According to LAK, trigonal MoWS3Se [P3m1] (under biaxial strain of +2.4% in the (0001) plane) has an electron effective mass m* of 0.40 m₀. According to TASK, cubic perovskite cesium tin bromide has an electron effective mass m* of 0.17 m₀. According to PBE, HfWO5 [Pmn21] (+2% biaxial strain in the (010) plane) has an electron effective mass m* of 0.66 m₀. At the PBE level, AlTaO4 [C2/m] (-3.6% biaxial strain in the (001) plane, other dimensions held) shows an electron effective mass m* of 1.12 m₀. At the PBE level, HfSi3O8 [P2] (-1.5% biaxial strain in the (001) plane) shows an electron effective mass m* of 0.90 m₀. At the PBE+U level, trigonal Zn3Cd2MgSe6 [P31m] (+2.4% [1-100] uniaxial strain) shows an electron effective mass m* of 0.13 m₀. At the PBE level, K2TaSbO6 [Fm-3m] shows an electron effective mass m* of 0.35 m₀. At the r2SCAN level, monoclinic Ti2ZrHfO8 [P2] (remark: doubtful) shows an electron effective mass m* of 3.85 m₀.